Computed values

When tetragonal CdHgTe2 (cadmium mercury telluride) in No. 115 (3/3 SL) is calculated with r2SCAN, the average κL at 300 K is 1.055 W/mK, the 300 K lattice thermal conductivity (LTC) transverse to the c axis is 1.121 W/mK and the isotopically pure lattice thermal conductivity κ_pure at 300 K, averaged over x, y and z is 1.059 W/mK.
When PtIn2 in I4/mcm (on the lattice of RhIn2) is calculated with LDA (VWN) (remark: doubtful), the DOS near EF (about ±0.2 eV) is 0.477 states/eV per atom.